Task: estimate the DFT-PBEsol result for CdCuO₂ (space group P3m1, No. 156).
Answer: net magnetization 0.2 μB per atom

Q: What does optB86b-vdW give for Ti₂CrN₃ (space group Immm, No. 71)?
A: The net magnetization is 0.3 μB per atom.

Q: What does DFT-PBEsol give for Co₃NiSiPb (space group P3m1, No. 156) (-1% uniaxial deformation along [0001])?
A: The net magnetization is 0.4 μB per atom.

Q: What does PBE+U give for VRhO₃ (space group R3c, No. 161)?
A: The net magnetization is 0.4 μB per atom.

Q: What does optB88-vdW give for infinite-layer SrFeO₂ (alternating spin-up and spin-down (001) planes)?
A: The net magnetization is 0.0 μB per atom.

Q: What does revPBE give for CdMnO₂ (space group R3̄m, No. 166) (remark: not the ground state)?
A: The net magnetization is 1.2 μB per atom.

Q: What does DFT (LDA) give for VNbO₄ (space group I4̄m2, No. 119) (-0.5% (100) biaxial strain)?
A: The net magnetization is 0.3 μB per atom.

Q: What does DFT-PBEsol give for Ce2RuAlO6 (space group P4/mmm) (at 10 GPa)?
A: The net magnetization is 0.1 μB per atom.

Task: estimate the RPBE+U result for Mn₂PCl (space group P3m1, No. 156) (alternating spin-up and spin-down (0001) planes).
Answer: net magnetization 0.2 μB per atom

Task: estimate the LDA (VWN) result for Fe₂CoPdNi₄ (space group C2/m, No. 12) (+1.5% uniaxial deformation along [010]).
Answer: net magnetization 1.3 μB per atom

Task: estimate the PBE+U result for Na3Mn2PdO6 (space group C2/m).
Answer: net magnetization 0.8 μB per atom

Q: What does DFT-r2SCAN give for galaxite (MnAl₂O₄) (remark: not the ground state)?
A: The net magnetization is 0.7 μB per atom.